Computed values

Crystal	Symmetry	System	Theory	Result
tetragonal CoLi6O4	P4_2/nmc	-	r2SCAN+rVV10	computed widest DOS gap near the Fermi level E_F 1.703 eV; computed gap between the highest occupied and lowest unoccupied levels 1.703 eV
cubic GaCu2Mn	Fm-3m	-	DFT-PBEsol	ΔE_f -0.02 eV per atom
B2 PdMn	-	Ni dopant on a Pd site (Ni_Pd), site fraction 1/16	DFT-r2SCAN	substitutional energy 0.88 eV
(100)-oriented tetragonal Sr2Ba2P2O surface	I4/mmm	9.6-Å-thick slab	DFT-PBEsol	E_surf 0.66 J/m^2
(11-20)-oriented trigonal Cu2Ni3Ru surface	P3m1	7.6-Å-thick slab	DFT-r2SCAN	magnetization M 0.53 μ_B/atom
SrHg2In2	I4/mmm	-	SOGGA11	DOS within ~0.4 eV of E_F 0.383 states/eV per atom
rhombohedral AlZn2Au4Sc	R-3m	neutral Au-on-Sc antisite defect (Au_Sc), 32-site supercell	DFT-PBEsol	DOS within ~0.4 eV of E_F 0.343 states/eV per atom
FeTi2O5	P-1	neutral O vacancy (next to 1 Fe and 3 Ti), 32-atom cell	DFT-HSE06	average displacement of first-nearest-neighbor atoms away from the defect site 0.053 Å; displacement d_max of the most displaced host atom 0.142 Å